Simulation summary

trigonal In6PtSr2 (#164), (10-10) surface plane, 11.2-Å-thick slab | PBEsol (remark: doubtful) | electronic DOS in a window of about ±0.2 eV centered on the Fermi energy: 0.439 states/eV per atom
CoCu2Al (C2/m) | BEEF-vdW | electronic DOS in a window of about ±0.2 eV centered on the Fermi energy: 0.536 states/eV per atom | mean Fermi velocity ⟨vF⟩: 3.967 10⁵ m/s | spin polarization near EF: -24.65 % | maximum site-projected spin moment: 0.678 Bohr magnetons
tetragonal AgPdSr2 (#123), (110) surface plane, 7.9-Å-thick slab | HSE06 (remark: doubtful) | electronic DOS in a window of about ±0.2 eV centered on the Fermi energy: 0.389 states/eV per atom
tetragonal Cr2La3N6 (#139), (101) surface plane, 11.2-Å-thick slab | r2SCAN | electronic DOS in a window of about ±0.2 eV centered on the Fermi energy: 0.330 states/eV per atom | spin polarization near EF: 86.27 %
tetragonal Cu2Ag3 (#123), (101) surface plane, 11.1-Å-thick slab | HISS | electronic DOS in a window of about ±0.2 eV centered on the Fermi energy: 0.227 states/eV per atom
tetragonal Ti4Zr (#87), (101) surface plane, 10.5-Å-thick slab | optB88-vdW | electronic DOS in a window of about ±0.2 eV centered on the Fermi energy: 1.532 states/eV per atom
monoclinic TaZr2Se5Te (#8), freestanding sheet, 2 ML | r2SCAN+D3(BJ) | electronic DOS in a window of about ±0.2 eV centered on the Fermi energy: 0.357 states/eV per atom
tetragonal Nb5Se4 (#87) | r2SCAN | electronic DOS in a window of about ±0.2 eV centered on the Fermi energy: 0.513 states/eV per atom